Calculated properties

## Ag3Cd2SbO6 (C2/m)
MACE-MPA-0 (machine-learned potential) results
GH: 24.14 GPa
Young's modulus E in the Hill approximation: 66.32 GPa
VRH Poisson's ratio: 0.374
longitudinal acoustic velocity (polycrystalline average): 4.232 km s⁻¹
transverse acoustic velocity vT in polycrystalline form: 1.900 km s⁻¹
Debye temperature derived from elastic moduli: 254.0 K

## Ru3Si2B2 (Cmmm)
PET-MAD-S 1.6 (machine-learned potential) results
GH: 109.4 GPa
Young's modulus E in the Hill approximation: 286.4 GPa
VRH Poisson's ratio: 0.308
longitudinal acoustic velocity (polycrystalline average): 6.877 km s⁻¹
transverse acoustic velocity vT in polycrystalline form: 3.621 km s⁻¹
Debye temperature derived from elastic moduli: 544.9 K